formula, symmetry, case, method, binding energy below the valence band edge [eV]
thortveitite-type Sc2Ge2O7, C2/m, O 1s core level, hybrid DFT (HSE06), 526.69